Calculations on TaNb5P6 in Imm2 with GGA-PBE yield a calculated energy gap of 0.00 eV.

Calculations on ordered Sn0.5Si0.5O2(100) surface in Pmn21, no. 31 (film 8.9 angstroms in thickness) with HSE06@PBE yield a calculated energy gap of 2.23 eV.